Computed values

We ran r²SCAN+rVV10 on the (01-12) surface of dolomite CaMg(CO3)2 [R-3] and found that its specific surface energy is 0.89 J/m^2.

When BeZnSi2P4 [I-4, tetragonal] is calculated with HSE06 hybrid DFT, the theoretical min. direct gap is 1.97 eV, the calculated density is 2.97 g cm⁻³ and the formation energy with respect to competing phases is 14 meV per atom.

When Bi7Ti4NbO21 [C2, monoclinic] is calculated with r²SCAN, static, by perturbation theory, the maximum static SHG coefficient for parallel polarizations is 14.37 pm/V and the powder-averaged static SHG coefficient is 6.43 pm/V.

We ran DD-r²SCANH on MgTiN2 [R-3m, rhombohedral] and found that its theoretical VBM–CBM gap is 1.24 eV.

When tetragonal YOF is calculated with TASK, the excess of the minimum direct energy gap over Eg (DFT, TASK functional) is 0.18 eV.

When La3InTe6 [Cmc21] is calculated with strained cells' stresses (r²SCAN+rVV10), the longitudinal modulus M passed to AMSET is 63 GPa.

When Sc4SbTe3 [P6_3/mmc, hexagonal] is calculated with vdW-DF3-opt2, the net spin moment is 0.00 Bohr magnetons per atom.

We ran r2SCAN meta-GGA on Ba2Pd6As5 [I4/mmm] and found that its r2SCAN resistivity of a square wire of width 8 nm at room temperature, including any spin-orbit correction is 60.4 μΩ·cm, its Drude relaxation time at room temperature (r2SCAN, with any spin-orbit correction) is 3.6 fs, its phonon-limited resistivity at 77 K from the Ziman formula (r2SCAN, including any spin-orbit correction) is 16.68 μΩ·cm, its Drude plasma energy at the r2SCAN level, with any correction for the spin-orbit interaction is 4.19 eV, its d ln ρe-ph/dT at room temperature (r2SCAN, SOC-corrected where applicable) is 0.343 % per K and its r2SCAN electrical resistivity anisotropy ratio (max/min, including any SOC correction) is 7.43.